At the DFT-r2SCAN level, a (110)-oriented surface of PtRhW [I4mm] (9.7 Å thin film) shows an average nearest-neighbour interatomic distance of 2.627 Å, a separation of the film's two opposite outermost atomic planes of 7.809 Å and a minimum atomic pair distance r_min of 2.541 Å.
According to DFT-r2SCAN, AsAu3Ba6P2 [Immm] has an average distance from As to its 8 nearest neighbors of 3.454 Å.
According to DFT-r2SCAN, the (0001) surface of Sc2Te3 [R-3c] (9.9 Å film) has an ionisation energy of 5.77 eV.
At the DFT-r2SCAN level, Co6Cu3Ni [P3m1] shows a lattice parameter a of 2.473 Å and a c-axis lattice parameter of 20.66 Å.
According to DFT-r2SCAN, Y3NiCu2Al3 [P31m] has an electronic density of states near the Fermi level (within about 0.4 eV) of 0.683 states/eV per atom.
At the vdW-DF3-opt2 level, a (010)-oriented slab of CdGeN2 (cadmium germanium nitride) (film thickness ~14 Å, plane indexed on the ordered lattice, Zn replacing the outermost Cd atoms) shows an electron affinity (EA) of 5.38 eV.
At the r2SCAN+D3(BJ)-ATM level, neutral V_Au in Au2Cs2S4Sn [Fddd] (calculated in a cell of 36 atoms) shows a net magnetic moment of the simulation cell (spin only) of 1 μB and a max. atomic spin moment m_s of 0.200 μB.
According to DFT-r2SCAN, BInN2 [I-42d] has a computed minimum direct energy gap of 2.211 eV.